Calculated properties

With B3LYP-D4/C-PCM, we obtain for the intermediate in the aqueous cleavage of the Ga-O bond of Ga(OH)2(H2O)-OIn(OH)2(H2O) (a cluster model of an oxide of In, Ga, Zn or Sn, such as IGZO or ITO) by oxalic acid (3 further explicit waters, etchant at 1 mol/L, a path on which the metal first binds the new group; at this point: with the bond whole and a new group other than water on the metal) a Ga–O(leaving group) distance of 1.991 Å.